Simulation summary

1. KLiNpCl<sub>6</sub> (space group P-31c, No. 163): r2SCAN+rVV10 net magnetization 0.33 μB per atom
2. CaLa<sub>2</sub>Ga<sub>3</sub> (space group P4/mmm, No. 123): r2SCAN n(Ga 4p) per atom summed over filled states 2.2, occupied Ga 4p band center relative to the Fermi level -1.44 eV
3. MgZr(PO4)2·4H2O (space group P-1): HSE06 calculated lowest direct bandgap 6.34 eV, calculated E<sub>gap</sub> with SO coupling 6.33 eV
4. Ti<sub>5</sub>NbC<sub>5</sub> (space group C2/m, No. 12): r2SCAN CIE L* 73, a* coordinate in CIELAB color space 3, b* value 2, colour coordinate C* (CIELAB) 4
5. ordered Ta<sub>0.1875</sub>Nb<sub>0.8125</sub> (space group Amm2, No. 38): r2SCAN wavelength of the reflectance dip 590 nm, reflectivity at the dip wavelength 50 %
6. ScVFe (space group Imma, No. 74): r2SCAN interband contribution to ε<sub>2</sub> at 3 eV 17, interband contribution to ε<sub>2</sub> at 5 eV 7.7
7. Cs2IrI2Cl4 (space group I4/mmm): r2SCAN+rVV10 Bader partial charge averaged over Cs sites 0.86 e, Bader partial charge averaged over Ir sites 0.89 e, Bader partial charge averaged over I sites -0.19 e, Bader partial charge averaged over Cl sites -0.55 e
8. ScPd<sub>2</sub>In<sub>4</sub> (space group P4/mmm, No. 123): r2SCAN interband contribution to ε<sub>2</sub> at 3 eV 13, interband contribution to ε<sub>2</sub> at 5 eV 6.2
9. Cu<sub>3</sub>Ni(OH)<sub>6</sub>Br<sub>2</sub> (space group R-3m, No. 166): HSE06 calculated lowest direct bandgap 3.42 eV
10. AcNpTiO<sub>6</sub> (space group P312, No. 149): r2SCAN in-plane (ab) hole effective mass 11 m0, effective mass of holes in the c direction 31 m0
11. SrYB12 (space group P4/mmm): r2SCAN wavelength of the reflectance dip 720 nm, reflectivity at the dip wavelength 8 %
12. Bi4Ti3O12 (space group Cc): r2SCAN+SOC SOC-induced valence-band spin splitting 10 meV, energy separation of the spin-split conduction bands 80 meV, coefficient α of the linear-in-k spin splitting in the conduction band 0.74 eV Å
13. Sr<sub>3</sub>SnS<sub>4</sub> (space group Pmmm, No. 47): HSE06 calculated lowest direct bandgap 2.20 eV, calculated E<sub>gap</sub> with SO coupling 1.93 eV, calculated E<sub>g</sub>^dir (with SOC) 2.05 eV
14. Ta<sub>3</sub>Ru<sub>4</sub>Ge (space group Pmmm, No. 47): r2SCAN Ru–Ge nearest-neighbor distance 2.68 Å, Ta–Ru nearest-neighbor distance 2.69 Å
15. Sr2Pt3Zn4Ga (space group P-4m2): r2SCAN small-sphere absorption in water over the 400–700 nm range 22 μm²/μm³, small-sphere absorption in water over the 700–1350 nm range 4.9 μm²/μm³
16. Ba<sub>4</sub>AgZn<sub>3</sub> (space group Pmm2, No. 25): r2SCAN plasma frequency 2.68 eV, square root of the mean-square Fermi velocity 3.23 ×10⁵ m/s, ρ<sub>0λ</sub> product 24.1 ×10⁻¹⁶ Ω m², plasma frequency along the direction where it is lowest 1.81 eV, largest principal plasma frequency 3.14 eV, electrical resistivity times electron mean free path (ρ·λ) for transport along the best axis 19.0 ×10⁻¹⁶ Ω m²
17. Ti<sub>4</sub>TaCo (space group Cmmm, No. 65): r2SCAN CIE L* 79, a* coordinate in CIELAB color space -1, b* value 1, colour coordinate C* (CIELAB) 2
18. Y<sub>4</sub>GeSb<sub>2</sub>As (space group P2/m, No. 10): r2SCAN+rVV10 450 nm reflectance 29 %, 550 nm reflectance 32 %, 633 nm reflectance 34 %, 650 nm reflectance 34 %
19. Ca<sub>3</sub>EuPt<sub>2</sub>Si<sub>6</sub> (space group P6/mmm, No. 191): r2SCAN density of electronic states at ε<sub>F</sub> 0.24 per eV per atom
20. Tl<sub>3</sub>CeBr<sub>7</sub> (space group Cm, No. 8): r2SCAN+rVV10 mean Bader basin volume V<sub>Bader</sub> of Tl 32.2 Å^3, mean Bader basin volume V<sub>Bader</sub> of Ce 19.0 Å^3, mean Bader basin volume V<sub>Bader</sub> of Br 37.3 Å^3
21. Rb2Hg2UBr6 (space group C2/m): r2SCAN+rVV10 mean atomic volume 38.1 Å³ per atom
22. SrPd<sub>2</sub>Pt<sub>3</sub> (space group P6/mmm, No. 191): r2SCAN mean atomic volume 18.5 Å³ per atom
23. NaCu2H3S2O10 (space group C2/m): r2SCAN+U E<sub>form</sub> -1.42 eV per atom
24. C<sub>8</sub>H<sub>16</sub>CuIN<sub>4</sub>S<sub>2</sub> (space group C2/c, No. 15): r2SCAN+rVV10 hole mass along the b-axis 3.3 m0, hole mass along an axis tilted 12° from [101] 32 m0